Simulation summary

When an inhibitor layer of (diethylamino)trimethylsilane (bound by SiMe3(NEt2) → SiC7H18N* + ½ H2) on bare Ru(0001) slab (1.57 nm² cell) is calculated with rev-vdW-DF2//r2SCAN+rVV10 (remark: r2SCAN+rVV10 missed its lab check on layers' densities and losses; a molecule has in effect broken), the mean reaction energy of the molecules added between 0 and 0.6 per nm² is -1.50 eV and the mean reaction energy of the molecules added between 0.6 and 1.3 per nm² is -0.53 eV.
When an inhibitor layer of CF3COOH (bound by CF3COOH → C2O2F3* + ½ H2) on bare Cu(111) (1.48 nm² cell) is calculated with rev-vdW-DF2//r2SCAN+rVV10 (remark: r2SCAN+rVV10 missed its lab check on layers' densities and losses), the mean reaction energy of the molecules added between 0 and 0.7 per nm² is -0.62 eV, the mean reaction energy of the molecules added between 0.7 and 1.3 per nm² is -0.68 eV, the mean reaction energy of the molecules added between 1.3 and 2 per nm² is -0.66 eV, the mean reaction energy of the molecules added between 2 and 2.7 per nm² is -0.65 eV, the mean reaction energy of the molecules added between 2.7 and 3.4 per nm² is -0.66 eV and the mean reaction energy of the molecules added between 3.4 and 4 per nm² is -0.78 eV.
We ran HSE06-D3(BJ)//r2SCAN+rVV10 on an inhibitor layer of trimethylamine (bound by NMe3 → NMe3*) on non-crystalline Al₂O₃ with 7.2 surface OH groups per square nanometer (1.11 nm² cell) (remark: r2SCAN+rVV10 missed its lab check on layers' densities and losses; another form might fill its gaps; one patch of a glass that a learned potential made; the slab has a lower form; this layer may not form) and found that its mean reaction energy of the molecules added between 0 and 0.9 per nm² is -1.35 eV and its mean reaction energy of the molecules added between 0.9 and 1.8 per nm² is 0.21 eV.
We ran RPBE//r2SCAN+rVV10 on an inhibitor layer of 1,3-diisopropylimidazol-2-ylidene (bound by IiPr → C9H15N2* + ½ H2) on bare Mo(110) slab (1.54 nm² cell) (remark: r2SCAN+rVV10 missed its lab check on layers' densities and losses; its electronic state is in doubt) and found that its mean reaction energy of the molecules added between 2 and 2.6 per nm² is 3.03 eV.